Computed values

Crystal, Symmetry, Case, Functional, Remark, Result
alpha-quartz silica, P3221, "nitrogen–boron defect pair (N_O–B_Si), minimum-energy configuration at every charge state", hybrid DFT (HSE06), the spin is unsure; the supercell may bias an open shell's anisotropy; not checked against measurements, "slope of the formation energy with tensile biaxial strain in the (001) plane (charge 0) 26 meV/%; slope of the formation energy with tensile strain under uniaxial stress along [100] (charge 0, minimum over orientations) 3 meV/%; slope of the formation energy with tensile strain under uniaxial stress along [100] (charge 0, maximum over orientations) 30 meV/%"
rutile GeO2, P42/mnm, "Ga on Ge's site next to Ga on Ge's site, in its lowest form at each charge", HSEsol, the supercell may bias an open shell's anisotropy; not checked against measurements, "slope of the formation energy with tensile biaxial strain in the (001) plane (charge -1, Fermi level at the valence band top) -114 meV/%; slope of the formation energy with tensile strain under uniaxial stress along [100] (charge -1, Fermi level at the valence band top) -30 meV/%"
ferroelectric orthorhombic hafnium oxide, -, "tantalum–lanthanum defect pair (Ta_Hf–La_Hf), minimum-energy configuration at every charge state", hybrid DFT (HSE06), the supercell may bias an open shell's anisotropy; not checked against measurements, "slope of the formation energy with tensile biaxial strain in the (001) plane (charge -1, Fermi level at the valence band top) -240 meV/%; slope of the formation energy with tensile strain under uniaxial stress along [100] (charge -1, Fermi level at the valence band top) -57 meV/%"
baddeleyite (zirconia), -, "nitrogen–nitrogen defect pair (N_O–N_O), minimum-energy configuration at every charge state", DD-r2SCAN, the supercell may bias an open shell's anisotropy; not checked against measurements, "slope of the formation energy with tensile biaxial strain in the (001) plane (charge +3, Fermi level at the valence band top) -5 meV/%; slope of the formation energy with tensile strain under uniaxial stress along [100] (charge +3, Fermi level at the valence band top) 46 meV/%"
hafnon (hafnium silicate), -, "iron dopant on a hafnium site (Fe_Hf), minimum-energy configuration at every charge state", DFT (r2SCAN), the supercell may bias an open shell's anisotropy; not checked against measurements, "slope of the formation energy with tensile biaxial strain in the (001) plane (charge -2, Fermi level at the valence band top) -41 meV/%; slope of the formation energy with tensile strain under uniaxial stress along [100] (charge -2, Fermi level at the valence band top) -19 meV/%"
ordered Hf0.5Zr0.5O2, Pc, "nitrogen–nitrogen defect pair (N_O–N_O), ordered phase of the alloy, minimum-energy defect configuration at each q", DFT (r2SCAN), the supercell may bias an open shell's anisotropy; not checked against measurements, "slope of the formation energy with tensile biaxial strain in the (001) plane (charge +3, Fermi level at the valence band top) -255 meV/%; slope of the formation energy with tensile strain under uniaxial stress along [100] (charge +3, Fermi level at the valence band top) -138 meV/%"
alpha-alumina, -, "interstitial tantalum (Ta_i), minimum-energy configuration at every charge state", DFT (r2SCAN), the supercell may bias an open shell's anisotropy; not checked against measurements, "slope of the formation energy with tensile biaxial strain in the (001) plane (charge +1, Fermi level at the valence band top) -494 meV/%; slope of the formation energy with tensile strain under uniaxial stress along [100] (charge +1, Fermi level at the valence band top) -174 meV/%"
rutile tin dioxide, -, "scandium dopant on a tin site (Sc_Sn), minimum-energy configuration at every charge state", HSEsol, the supercell may bias an open shell's anisotropy; not checked against measurements, "slope of the formation energy with tensile biaxial strain in the (001) plane (charge +1, Fermi level at the valence band top) -61 meV/%; slope of the formation energy with tensile strain under uniaxial stress along [100] (charge +1, Fermi level at the valence band top) -12 meV/%"
beta-gallium oxide, C2/m, "iron–fluorine defect pair (Fe_Ga–F_O), minimum-energy configuration at every charge state", DD-r2SCAN, the supercell may bias an open shell's anisotropy; not checked against measurements, slope of the formation energy with tensile biaxial strain in the (001) plane (charge 0) -106 meV/%; slope of the formation energy with tensile strain under uniaxial stress along [100] (charge 0) -10 meV/%
MgO, Fm-3m, "Li on Mg's site next to Na on Mg's site, in its lowest form at each charge", hybrid DFT (HSE06), the supercell may bias an open shell's anisotropy; not checked against measurements, "slope of the formation energy with tensile biaxial strain in the (001) plane (charge 0, minimum over orientations) -100 meV/%; slope of the formation energy with tensile biaxial strain in the (001) plane (charge 0, maximum over orientations) -86 meV/%; slope of the formation energy with tensile strain under uniaxial stress along [110] (charge 0, minimum over orientations) -90 meV/%; slope of the formation energy with tensile strain under uniaxial stress along [110] (charge 0, maximum over orientations) -5 meV/%"
sinoite (disilicon dinitride oxide), -, "phosphorus–fluorine defect pair (P_Si–F_O), minimum-energy configuration at every charge state", DFT (r2SCAN), the supercell may bias an open shell's anisotropy; not checked against measurements, "slope of the formation energy with tensile biaxial strain in the (001) plane (charge +1, Fermi level at the valence band top) -74 meV/%; slope of the formation energy with tensile strain under uniaxial stress along [100] (charge +1, Fermi level at the valence band top) -10 meV/%"
cuprous oxide, Pn-3m, "chlorine–chlorine defect pair (Cl_O–Cl_O), minimum-energy configuration at every charge state", DFT (r2SCAN), the supercell may bias an open shell's anisotropy; not checked against measurements, "slope of the formation energy with tensile biaxial strain in the (001) plane (charge -1, Fermi level at the valence band top, minimum over orientations) 6 meV/%; slope of the formation energy with tensile biaxial strain in the (001) plane (charge -1, Fermi level at the valence band top, maximum over orientations) 39 meV/%; slope of the formation energy with tensile strain under uniaxial stress along [110] (charge -1, Fermi level at the valence band top, minimum over orientations) -44 meV/%; slope of the formation energy with tensile strain under uniaxial stress along [110] (charge -1, Fermi level at the valence band top, maximum over orientations) 60 meV/%"